{"formula": "hydroxylated α-cristobalite SiO2(101) (single silanols, 4.9 OH/nm²)", "case": "band of the rock of CH3 bonded to Si (the 3rd highest in wavenumber of 3 such; one mode per cell) at the reacting site before the step O-SiMe3* + [AlMe2(OiPr)]2 → O-Al2Me3(OiPr)2* + SiMe4 (earlier: SiMe3(NMe2) binds at O-H and loses NMe2 as HNMe2), cell area 1.6 nm²", "xc": "DFT (PBEsol)", "remark": "not checked against measurements; less sure, as it couples to atoms that were held", "infrared intensity per cell for polarization perpendicular to the surface [km/mol]": 0.0}